DFT results

Crystal; Space group; System; Method; Remark; Result
Ca6HfO8; Fm-3m; Nb on the Hf site (NbHf); DD-RSH-CAM; -; "transition level above valence band (+1/0) 5.36 eV; transition level below conduction band (+1/0) 2.41 eV; transition level above valence band (0/-1) 6.23 eV; transition level below conduction band (0/-1) 1.54 eV; transition level above valence band (-1/-2) 6.92 eV; transition level below conduction band (-1/-2) 0.86 eV"
Ti2InN MAX phase(10-11); -; N termination above In; r²SCAN; -; work function 4.2 eV
monoclinic HfO2; -; Li at an interstitial site (Li_{i}); HSE06; -; net spin moment (charge +1) 0 μB
AgSnO(PO4); C2/c; Sn antisite on the Ag site (SnAg), chemical potential limit: equilibrium with host decomposition phases; r²SCAN with HSE06 band edges; further charges may be stable; formation energy with Fermi level at valence band top (charge +1) 1.27 eV
BaAl2Te4; P4/nbm; I on the Te site (ITe); r²SCAN+rVV10 with HSE06 band edges; further charges may be stable; "unpaired electrons (charge +1) 0.00; unpaired electrons (charge 0) 1"
SrBiO2Br; Cmcm; (010) surface, ending in Br over Sr; r²SCAN; -; outer atoms move out from slab middle (Br) -0.28 Å
ScRu3C; Pm-3m; -; r²SCAN; -; "nearest neighbours (Ru–C) 2.03 Å; nearest neighbours (Sc–Ru) 2.87 Å"
SrSnS3; Pnma; S antisite on the Sn site (SSn), growth conditions giving the lowest defect formation energy; r²SCAN with HSE06 band edges; further charges may be stable; "formation energy with Fermi level at valence band top (charge +2) 0.18 eV; formation energy with Fermi level at valence band top (charge 0) 2.05 eV"